Calculated properties

Crystal, Space group, System, Functional, "Mobility of electrons along the most favourable axis, calculated with full matrix elements [cm²/(V s)]", "μ_e ⊥ c (tetragonal, trigonal or hexagonal) [cm²/(V s)]", "Electron mobility μ_n parallel to c (tetragonal, trigonal or hexagonal symmetry) [cm²/(V s)]", Weighted electron mobility μ(m*_DOS/m_e)^(3/2) [cm²/(V s)], Electron momentum relaxation time [fs], "Absolute value of the Seebeck coefficient S at n = 10¹⁸ cm⁻³ (n-type, same model) [μV K⁻¹]"
Al1 Cu1 Hg1 S4 Zn1, I-4, carriers: electrons, "PBEsol, with HSE06's band energies", 350, 350, 330, 33, 43, 260